1. gaseous BMe2(acac)⁻, doublet, anion of: (acetylacetonato)dimethylborane: ωB97X-D3(BJ) distance from the B centre to the nearest ligand C atom 1.623 Å, longest center-to-ligand B–C distance 1.637 Å, centre-to-ligand B–O distance 1.524 Å, bond angle ∠(C–B–C) 114 degrees, smallest C–B–O valence angle 108 degrees, max. bond angle C-B-O 109 degrees
2. HfC [Fm-3m], B migration by the interstitial mechanism, at the highest saddle for diffusion in three dimensions, B next to 2 C: r2SCAN meta-GGA minimum B-C distance 1.48 Å, distance from B to the nearest ideal Hf lattice site 1.64 Å, B jump distance 2.03 Å